DFT results

crystal; system; functional; remark; result
amorphous GaZnO_x (Ga/Zn = 1/2); "Zn atom (bonded to 5 O; 2.35 Å from the defect) at interstitial H (charge -1; as a hydroxyl; nearest metals Zn at 2.2 Å, Zn at 2.4 Å, Zn at 2.4 Å, Zn at 2.4 Å and Zn at 2.7 Å)"; HSE06 on r2SCAN geometries; "such values missed their lab check; a learned potential made the glass; metals trap two of the electrons, and in HSE06 such forms are almost never as stable as charge +1; includes a lasting rearrangement of the glass"; ⁶⁷Zn quadrupolar coupling constant C_Q -17.4 MHz
unpassivated Ni(111) surface; reaction N2H4 → NHNH2* + H* (dissociative adsorption), 0.83 nm² supercell; rev-vdW-DF2//r2SCAN+rVV10; r2SCAN+rVV10 missed its lab check on barriers; "energy barrier measured from the adsorbed state 0.95 eV; TS energy vs. separated reactants -0.30 eV; Ea,rev 1.37 eV"
a-Sn-Zn-O (Sn:Zn = 1:1) containing an H_i defect; hydroxyl on Sn and Zn (O–metal distances 2.15 and 2.15 Å in that order), charge 0, closest O to H outside the hydroxyl at 2.29 Å; r²SCAN; a learned potential made the glass; "O–H bond distance 0.969 angstrom; net charge on H by Bader partitioning 0.57 e"
perovskite polymorph of PbTiO3; P1 film in (110) orientation, strained 0% along both in-plane directions, a ≤ b in the pseudocubic basis; LDA; not checked against measurements; "unit cell parameter a 3.850 angstrom; b-axis length 3.996 angstrom; lattice parameter c 3.923 angstrom; cell volume divided by the number of formula units 60.35 Å³; average bond angle at the anions bridging octahedra 168.6 deg; maximum deviation of the cell angles from 90° 0.2 deg"
rock-salt AlN co-doped with 12.5 at.% Ga and 12.5 at.% Gd (cation basis); fully relaxed, single Al36Ga6Gd6N48 SQS; HSE06 on r2SCAN+rVV10 geometries; "this method missed its lab check; 4f levels left out"; theoretical bandgap (counting any defect levels) 3.58 eV
gas-phase dissociative electron attachment e⁻ + Si(OMe)3(acac) → Si(OMe)3 + acac⁻; acac: acetylacetonato; r2SCAN-D4//ωB97X-D3(BJ); not checked against measurements; 0 K thermochemical threshold energy 1.49 eV
a regular Si-O bond near the interface of SiO2 on Si(001); 0.7 Å into the amorphous SiO2 from interface 1, total charge 0, reaction: among the atoms of Si-O + HF, a step that breaks F-H and forms Si-F and O-H; HSE06; "one path at one site in one model; a more direct path may be much lower; not checked against measurements"; Ea,rev 0.40 eV
(100) surface of Si0.5Ge0.5 in the 2×1 reconstruction with one H at each end of every dimer; etch step (*Ge)(*Si)(*SiH)GeH + HF(g) → (*Ge)(*Si)GeHF + *SiH2 (HF breaking the Ge-Si dimer bond), Ge bound before reaction to one H (1.54 Å), two Si (2.40 and 2.46 Å) and another Ge (2.44 Å), of which the 2.46 Å bond breaks, 1.22 nm² in-plane cell; HSE06-D3(BJ)//r2SCAN+rVV10 with a ωB97M-V cluster correction; "not checked against measurements; one random arrangement of the alloy"; "adsorption energy ΔE_ads of the unreacted species (more negative = more strongly bound) -0.20 eV; energy of the product state with respect to the non-interacting reactants -0.48 eV"